Computed values

formula & symmetry & system & theory & remark & calculated band gap [eV] \\
\hline
SnSiO4 & P21 & - & PBE0@PBE & doubtful: the step to a band edge, which was taken from another method's bands, may not hold here & 4.98 \\
TiSi$_{2}$O$_{6}$ & C2 & ε$_{biax}$ = -1.5% in the (001) plane & PW91 & - & 4.14 \\
Hf$_{4}$C$_{3}$N & Cmmm & +3% strain along the [100] axis, no transverse cell relaxation & PBEsol & - & 0.00 \\
CrTiCN & Pmmm & [010], [001] shear strain component = +3% & r²SCAN & - & 0.00 \\